Computed values

With DFT (r2SCAN), we obtain for Ti<sub>3</sub>TaN (Pm-3m) a formation energy of -0.8 eV per atom.
With hybrid DFT (HSE06), we obtain for Al<sub>5</sub>P<sub>2</sub>As<sub>2</sub>Bi (R3m) (-1% (0001) biaxial strain) a volume of 23 Å³ per atom.
Calculations on AlBN<sub>2</sub> (P3m1) with PBEsol0 yield a computed smallest direct gap of 7.289 eV.
With DFT-PBEsol, we obtain for Mn<sub>4</sub>AlC (I422) a density of states within about 0.2 eV of the Fermi level of 0.966 states/eV per atom, a shear modulus (Hill average) of 80.04 GPa, a Young's modulus (Hill average) of 218.5 GPa, an elastic constant C11 of 357.1 GPa, an elastic constant C12 of 269.0 GPa and an elastic constant C13 of 170.8 GPa.
Calculations on Cd<sub>5</sub>ZnSe<sub>3</sub>STe<sub>2</sub> (Cm) with DFT-PBEsol yield a mean electron effective mass of 0.06 electron masses.
Calculations on MgTiZn (P4/nmm) (in the MgHfZn lattice) with HISS+SOC yield a density of states within about 0.2 eV of the Fermi level of 0.469 states/eV per atom.
Calculations on Sn<sub>7</sub>C (Pm) (sheared by +3.6% between the [001] and [010] axes) with SevenNet-l3i5 (machine-learned potential) (remark: without LO-TO splitting) yield a highest zone-center phonon frequency of 388 cm⁻¹.
Calculations on Mg<sub>3</sub>Cd<sub>2</sub>HgS<sub>6</sub> (P3m1) with DFT-PBEsol yield a hole mass (harmonic mean over directions) of 0.425 m_e, a shear modulus (Hill average) of 17.01 GPa, a Young's modulus (Hill average) of 46.55 GPa, an elastic constant C11 of 83.76 GPa and an elastic constant C12 of 50.87 GPa.
Calculations on AgBS<sub>2</sub> (I-42d) (-3% (001) biaxial strain) with PET-OMat-S+D3(BJ) (machine-learned potential) yield a volume of 15 Å³ per atom.
Calculations on ScTaO4 (C2/m) with DFT (LDA) (remark: doubtful: it includes the strain energy of another functional's geometry) yield a formation energy of -3.5 eV per atom.
Calculations on Sc<sub>4</sub>Pd<sub>3</sub>PtBi<sub>4</sub> (P-43m) (in the Gd<sub>4</sub>Pd<sub>3</sub>PtBi<sub>4</sub> lattice) with PET-OMat-S (machine-learned potential) yield a lowest optical phonon at the zone centre (negative if imaginary) of 58.43 cm⁻¹.
With PET-OMAD-S (machine-learned potential), we obtain for Hf<sub>3</sub>Rh<sub>6</sub>Zn<sub>2</sub>Ga (Immm) a volume of 15 Å³ per atom.